DFT results

With PBE, we obtain for Mg1 O1 [Pm3̄n, no. 223] ((001) plane strained biaxially by -3%, remaining dimensions unchanged) an ε_s of 5. In the lab, unstrained Mg1 O1 (Fm-3m) shows a static permittivity of 9.64 (295 K, from oscillator fit to reflectance, infrared reflectance).
With PBEsol, we obtain for Na3 O4 V1 [I4̄2m, no. 121] (biaxially strained by +1.6% in the (001) plane) an ε_s of 6.